Calculations on NaSr2SiBr [P4mm, no. 99] with PET-MAD-S 1.6 (machine-learned potential) yield a bulk modulus of 15 GPa.

With PBEsol, we obtain for CsPbIClBr [Pmmm] a bulk modulus of 21 GPa.

With PBE, we obtain for ZrTaGe2 [Pmmm, no. 47] a bulk modulus of 130 GPa.

With SevenNet-0 (machine-learned potential), we obtain for GeSi3 [R3m, no. 160] a bulk modulus of 82 GPa.

Calculations on B1 rubidium fluoride with LDA yield a bulk modulus of 38 GPa. When it is measured, the bulk modulus is 26.2 GPa (NaCl structure, 298 K, adiabatic).

With PBEsol, we obtain for Ru3Cu [Pmm2, no. 25] a bulk modulus of 295 GPa.

Calculations on MgZnS2 [P-4m2, no. 115] with PBEsol yield a bulk modulus of 68 GPa.

Calculations on SrMgGe [F-43m] (on the lattice of CaMgGe) with LDA yield a bulk modulus of 66 GPa.